{"formula": "tetragonal RuFeSr₃O₇", "sg": "I4mm", "xc": "HSE06", "maximum absolute local magnetic moment on Fe (atomic-sphere integration) [μB]": 3.89, "maximum absolute local magnetic moment on Ru (atomic-sphere integration) [μB]": 1.45, "maximum absolute local magnetic moment on O (atomic-sphere integration) [μB]": 0.29}
{"formula": "trigonal FeBaTeO₆", "sg": "P312", "xc": "HSE06", "maximum absolute local magnetic moment on Fe (atomic-sphere integration) [μB]": 3.38, "maximum absolute local magnetic moment on O (atomic-sphere integration) [μB]": 0.11}
{"formula": "cubic MnHgCs₂Cl₆", "sg": "Fm3̄m", "xc": "HSE06", "maximum absolute local magnetic moment on Mn (atomic-sphere integration) [μB]": 4.46}
{"formula": "Sm2Cu(SO4)2(TeO3)2", "sg": "P-1", "xc": "HSE06", "remark": "4f moments left out", "maximum absolute local magnetic moment on Cu (atomic-sphere integration) [μB]": 0.76}
{"formula": "monoclinic MnGdTeO₆", "sg": "C2/c", "xc": "HSE06", "maximum absolute local magnetic moment on Gd (atomic-sphere integration) [μB]": 6.88, "maximum absolute local magnetic moment on Mn (atomic-sphere integration) [μB]": 3.35}
{"formula": "cubic CrYBa₂O₆", "sg": "Fm3̄m", "xc": "HSE06", "maximum absolute local magnetic moment on Cr (atomic-sphere integration) [μB]": 0.94}
{"formula": "triclinic AuMnTl₂Br₆", "sg": "P1", "xc": "HSE06", "maximum absolute local magnetic moment on Mn (atomic-sphere integration) [μB]": 4.01}
{"formula": "cubic VNpF₆", "sg": "Fm3̄m", "xc": "HSE06", "maximum absolute local magnetic moment on Np (atomic-sphere integration) [μB]": 2.64, "maximum absolute local magnetic moment on V (atomic-sphere integration) [μB]": 2.23}
{"formula": "1T-NbTe₂", "xc": "HSE06", "maximum absolute local magnetic moment on Nb (atomic-sphere integration) [μB]": 0.28}
{"formula": "monoclinic ZnMn₃O₁₃P₃", "sg": "P2₁/m", "xc": "HSE06", "maximum absolute local magnetic moment on Mn (atomic-sphere integration) [μB]": 3.43}
{"formula": "Ba2TmMoO6", "sg": "I4/mmm", "xc": "HSE06", "remark": "4f moments left out", "maximum absolute local magnetic moment on Mo (atomic-sphere integration) [μB]": 0.49}
{"formula": "CoP4O11", "sg": "P21/c", "xc": "HSE06", "maximum absolute local magnetic moment on Co (atomic-sphere integration) [μB]": 2.67}